Simulation summary

- Cs2SrMnBr6 [Fm-3m, no. 225]: HSEsol average volume per atom 35.2 Å3/atom
- Ba2SrPbS4 [P2/m, no. 10]: r²SCAN (remark: without LO-TO splitting) highest-frequency Γ mode without LO–TO splitting 237 cm⁻¹
- chalcopyrite ZnSnP2: GGA-PBEsol calculated band-gap energy 0.81 eV [experiment: band gap 1.66 eV]
- Ba2CN2F2 [P-3m1, no. 164], on the lattice of Sr2CN2F2: HSE calculated band-gap energy 5.15 eV
- CuIr2 [P-3m1, no. 164]: LDA density of states within about 0.2 eV of the Fermi energy 0.717 states/eV per atom, mean Fermi speed 5.719 10⁵ m/s, direction-averaged Drude plasma frequency 7.520 eV, basal-plane Drude plasma energy ħω_p 7.696 eV, Drude plasma energy ħω_p along the c axis 7.157 eV, ρ0λ averaged over transport directions 5.910 10⁻¹⁶ Ω m²
- AlGaO2Cl2 [Pmm2, no. 25], on the lattice of AlInO2Cl2: r2SCAN+D3(BJ) minimum optical phonon frequency ω_min at the Γ point (imaginary modes negative) 105.6 cm⁻¹
- RuNiZnGa [F-43m, no. 216]: PET-OMat-S (machine-learned potential) average volume per atom 13.1 Å3/atom
- Sc2O2BrI [P4mm, no. 99]: LDA average volume per atom 18.3 Å3/atom
- HfPd2Ag [P4/mmm, no. 123]: HISS average volume per atom 16.9 Å3/atom
- In2Ga2BAs5 [I-4m2]: LAK orientationally averaged effective hole mass (harmonic average) 0.126 m0
- ZrZn2Ge [I4/mmm, no. 139]: GGA-PBEsol E_form -0.35 eV atom⁻¹
- LaZnAl [Imm2]: r²SCAN average volume per atom 23.0 Å3/atom